{"compound": "beta-AgAlO2", "system": "Zn on the Al site, 1 out of 8", "method": "MACE-MPA-0+D3(BJ) (machine-learned potential)", "ΔE_sub [eV]": 5.21}
{"compound": "C54 TiSi2", "space_group": "Fddd", "system": "Rh on the Ti site, 25% Rh doping", "method": "GGA-PBEsol", "density of states within about 0.4 eV of the Fermi energy [states/eV per atom]": 0.388}
{"compound": "zinc-blende ZnTe", "system": "P on the Zn site, 1 out of 16", "method": "DFT-LDA", "net μ_spin per cell [μB]": 0.926, "maximum local spin moment [μB]": 0.484}
{"compound": "ScBiS3", "space_group": "P21/m", "method": "HSE", "unit-cell edge length a [Å]": 6.389, "unit-cell parameter b [Å]": 3.830, "lattice parameter c [Å]": 11.21}